1. rock-salt magnesium oxide, La(Mg) center, charge +1, no free-carrier scattering, 1e20 defects/cm³, 300 K, relaxation-time approximation: r²SCAN + T-matrix and Boltzmann transport (remark: this method missed its lab check on dopants that give free carriers; the defect's scattering is probably a little low) phonon frequency at 50% thermal conductivity accumulation 6.3 THz, phonon MFP Λ at κ_cum/κL = 50% 20 nm
2. cubic diamond (carbon), Mo(i) center, neutral, 1e20 defects/cm³, 300 K, relaxation-time approximation: r²SCAN + T-matrix and Boltzmann transport (remark: this method missed its lab check) phonon frequency at 50% thermal conductivity accumulation 9.0 THz, phonon MFP Λ at κ_cum/κL = 50% 170 nm